[r²SCAN] Mg2Pt2In [C2/c, No. 15]: bandwidth of hyperbolic dispersion = 0.00 eV, mean imaginary dielectric constant ε₂ due to interband transitions at wavelengths of 800 to 2500 nm = 42